{"compound": "PTeAsSe₂", "space_group": "Cm, #8", "method": "PET-OMat-S+D3(BJ) (machine-learned potential)", "volume per atom [A^3/atom]": 23.5}
{"compound": "Si6SnC5", "space_group": "P31m", "method": "DFT-PBEsol", "directional harmonic mean hole mass ⟨1/mh*⟩⁻¹ [m_0]": 0.605, "polycrystalline shear modulus in the Voigt-Reuss-Hill approximation [GPa]": 112.0, "Young's modulus (Voigt–Reuss–Hill average) [GPa]": 271.6, "highest zone-center phonon frequency of the computed cell [1/cm]": 924.5, "E_mix (ref. SiSn and SiC, both P6̄m2) [meV atom⁻¹]": 191.7, "isotropic Poisson ratio (VRH)": 0.212}
{"compound": "HgSnNP(112̄0) surface", "space_group": "P3m1, #156", "system": "5.9 Å thick film", "method": "DFT-PBE", "work function φ [eV]": 4.89}
{"compound": "VPtNi(010) surface", "space_group": "Imm2, #44", "system": "9.1 Å thick film", "method": "DFT-PBE", "average DOS within approximately ±0.2 eV of the Fermi level [states/eV per atom]": 1.331}
{"compound": "calcium lanthanum sulphide (CaLa₂S₄)", "space_group": "I4̄2d, #122", "system": "sodium substitutional on calcium (Na_Ca), 1-in-4 replacement", "method": "DFT-PBEsol", "energy of substitution [eV]": 3.22}
{"compound": "TiVSi₄(010) surface", "space_group": "Amm2, #38", "system": "7.0 Å thick film", "method": "rev-vdW-DF2", "remark": "doubtful: it includes the strain energy of another functional's geometry", "surface formation energy [J/m^2]": 2.01}
{"compound": "titania (TiO₂)", "space_group": "P6₂22, #180", "method": "DFT (r2SCAN)", "lattice parameter along the a axis [angstrom]": 5.720, "cell length c [angstrom]": 6.286, "calculated density [g/cm^3]": 2.234, "mean NN distance [angstrom]": 1.812, "average distance between Ti and its 4 nearest neighbours [angstrom]": 1.812, "measured": "TiO2 (tetragonal 4/mmm): density = 4250 kg/m³ (single crystal)"}
{"compound": "Ba₂PtH₆(110) surface", "space_group": "Cmce, #64", "system": "5.4 Å thick film", "method": "DFT-PBEsol", "slab thickness between the outermost nuclei [angstrom]": 4.548, "minimum interatomic distance [angstrom]": 1.653}
{"compound": "Ti5C2N3", "space_group": "I4/mmm", "system": "Hf substituting for Ti (next to 2 C and 4 N), 10% Hf", "method": "DFT (r2SCAN)", "average DOS within approximately ±0.4 eV of the Fermi level [states/eV per atom]": 0.315}
{"compound": "TaMoSe₄", "space_group": "Cm, #8", "method": "DFT (r2SCAN)", "remark": "doubtful: it includes the strain energy of another functional's geometry", "formation enthalpy [eV atom⁻¹]": -0.82}
{"compound": "In₂GaAlN₄", "space_group": "P3m1, #156", "method": "PET-OMat-S (machine-learned potential)", "volume per atom [A^3/atom]": 13.6}
{"compound": "fluorite-type cobalt disilicide(111) surface", "space_group": "Fm3̄m, #225", "system": "18.6 Å thick film", "method": "DFT (LDA)", "average DOS within approximately ±0.2 eV of the Fermi level [states/eV per atom]": 0.487}